Simulation summary

HSE12 predicts that Br5 Fr2 Nb1 Se1(100) (space group I4mm) (15.1 Å thick layer) has an ionization potential of 6.96 eV.
DFT-HSE06 gives Be1 Te2 Zn1(010) (space group Pmc21) (7.1 Å thick layer) an ionization potential of 5.67 eV.
DFT-HSE06 predicts that ordered PbS0.4Se0.2Te0.4(010) (space group C2/m) (6.5 Å thick layer) has an ionization potential of 4.67 eV.
DFT-PBEsol gives Ba1 O3 Zr1(11-20) (space group R-3c) (5.9 Å thick layer) an ionization potential of 4.84 eV.
DFT-HSE06 predicts that O1 Sr1 Te1 Zn1(11-20) (space group P63mc) (10.4 Å thick layer) has an ionization potential of 5.15 eV.
HISS predicts that Ag2 Ba1 Se2 Si1 Te2(110) (space group Fmm2) (10.9 Å thick layer) has an ionization potential of 5.83 eV.
DFT-PBEsol gives As1 Ba2 Hg1 Sb1(010) (space group P21/m) (14.1 Å thick layer) an ionization potential of 3.79 eV.
DFT-HSE06 gives the (001) surface of CoSeS (space group P213) (5.6 Å film) (remark: doubtful: this k-mesh is coarse for a metal) an ionization potential of 5.72 eV.
DFT-HSE06 predicts that a neutral sulfur monovacancy (VS) (site 3 of 3) in a sheet of ordered W0.5Mo0.5S1.5Se0.5 (36 atoms/cell) (remark: doubtful) has an ionization potential of 6.19 eV.
DFT-HSE06 gives Ir1 P1 Te1(001) (space group P213) (9.0 Å thick layer) an ionization potential of 5.21 eV.
DFT-HSE06 predicts that Hf1 S3 Se1 Sn1(110) (space group Imm2) (5.2 Å thick layer) has an ionization potential of 6.46 eV.
DFT-PBEsol gives Cu1 Hg2 In1 Se4(010) (space group Cm) (4.2 Å thick layer) an ionization potential of 5.20 eV.
DFT-HSE06 gives Ca1 Ge1 O6 Se1(11-20) (space group P312) (9.8 Å thick layer) an ionization potential of 8.36 eV.
DFT-HSE06 predicts that Ir1 Ni1 O4(001) (space group P2/c) (10.0 Å thick layer) has an ionization potential of 6.73 eV.
HISS gives a (11-20)-oriented slab of Gd2 O3 (roughly 7 Å in thickness, outermost Gd sites occupied by Ga) an ionization potential of 8.06 eV.
DFT-PBEsol predicts that a (11-20)-oriented slab of Br6 Cr1 Mg1 Rb1 (roughly 10 Å in thickness, outermost Br sites occupied by I) has an ionization potential of 6.20 eV.
DFT-r2SCAN predicts that M'-YbTaO4(010) (5.3 Å thick layer) (remark: 4f levels left out) has an ionization potential of 8.14 eV.
HISS gives ordered In1.5Ga0.5NAs(010) (space group Cm) (9.6 Å thick layer) an ionization potential of 5.65 eV.
optB88-vdW gives Mg1 O3 Zn2(11-20) (space group P-3m1) (9.0 Å thick layer) an ionization potential of 5.03 eV.
DFT-PBEsol predicts that ordered In0.2Al0.8P0.4As0.6(100) (space group Imm2) (8.0 Å thick layer) has an ionization potential of 5.19 eV.
HISS predicts that ordered Mg0.5Zn0.5O(100) (space group P4/nmm) (7.5 Å thick layer) has an ionization potential of 5.80 eV.
r2SCAN+rVV10 predicts that a two-dimensional structure of Pt3 S4 Se1 Te1 (space group R3) (2-layer) (remark: doubtful) has an ionization potential of 4.85 eV.
HISS predicts that a two-dimensional structure of Hf1 Te5 (remark: doubtful) has an ionization potential of 5.30 eV.
DFT-PBEsol gives CaGeO3 perovskite(100) (space group Pnma) (10.6 Å thick layer) an ionization potential of 6.44 eV.
GAM gives As1 Ga2 In1 Sb2(010) (space group Cm) (6.5 Å thick layer) an ionization potential of 4.61 eV.
HSE12s+SOC predicts that Cu2 Hf1 S3(100) (space group P21/m) (12.1 Å thick layer) has an ionization potential of 5.67 eV.
DFT (LDA) gives La1 O2(010) (space group Amm2) (5.6 Å thick layer) an ionization potential of 5.02 eV.
DFT-HSE06 predicts that O1 Zn1(110) (space group I4/m) (11.6 Å thick layer) has an ionization potential of 6.76 eV. As measured, O1 Zn1 (P63mc) has an ionisation energy of 7.82 eV (photothreshold).
MS1 predicts that the (110) surface of CsO (space group Cmce) (13.3 Å film) has an ionization potential of 1.77 eV.
HSE12 predicts that Ag2 Cd1 Ge1 S4(100) (space group I-42m) (5.6 Å thick layer) has an ionization potential of 6.75 eV.
r2SCAN+rVV10 gives a sheet of PtS2 (space group Pbca) (2 layers) an ionization potential of 5.63 eV.
DFT-HSE06 predicts that the (010) surface of SrY2Te4 (space group Cmcm) (14.2 Å film) has an ionization potential of 5.55 eV.